Computed values

formula & system & functional & remark & shortest bond from adsorbate I to surface Si [Å] & I-H bond length within the adsorbate [Å] \\
\hline
HI* on Ni/Si-terminated NiSi(111) precovered with 13.0 O*/nm² & 1.16 nm² cell & rev-vdW-DF2 & the surface itself rearranges; the layer rearranges into a lower form than its reference; the layer has a lower arrangement that the search missed; may include a further rebuilding of the surface & 3.10 & 1.64 \\